Computed values

When the initial uptake of methoxo(methyl)bis(methylcyclopentadienyl)hafnium after the inhibitor (dimethylamino)trimethylsilane (100 Pa; a layer with a one-molecule gap in each cell wherever it stays) on clean W(110) compared with amorphous SiO2 with an OH density of 4.1 nm⁻² (precursor partial pressure 10 Pa) is calculated with transition-state theory on rev-vdW-DF2//r2SCAN+rVV10 (no better than guessing on published processes) (remark: this method missed its lab check on sticking probabilities; first steps on ideal surfaces, not a film's selectivity; one patch of a glass that a learned potential made; the limits are for a further step that takes 1 s or no time; the reference surface relaxed to a lower form; the slab has a lower form; this approach missed its lab check on selectivity; uptake on SiO2 may be too high; uptake on W(110) is rough), the lower bound on the base-10 logarithm of the uptake rate on W(110) relative to SiO2 at 250 °C is 4.8 and the upper estimate of log10 of the uptake rate on W(110) relative to SiO2 at 250 °C is 8.6.